{"formula": "Ir4SiGe", "sg": "P-6m2", "xc": "revPBE", "DOS within ~0.2 eV of E_F [states/eV per atom]": 0.483}
{"formula": "NaCl-type cerium nitride", "xc": "LDA (VWN)+SOC", "remark": "doubtful", "DOS within ~0.2 eV of E_F [states/eV per atom]": 1.492}
{"formula": "HfSn3O8 (hafnium tin oxide)", "sg": "Pmmm, No. 47", "case": "shear strain of +1.5% between the [100] and [001] directions", "xc": "PBE", "remark": "doubtful: the differences between the cells may be largely numerical noise or rounding", "electron effective mass [m_0]": 0.24}
{"formula": "TaSnC2 (tantalum tin carbide)", "sg": "P-4m2, No. 115", "xc": "WC", "N(E_F) [states/eV per atom]": 0.418, "Fermi-surface average of v_F [10⁵ m/s]": 5.132}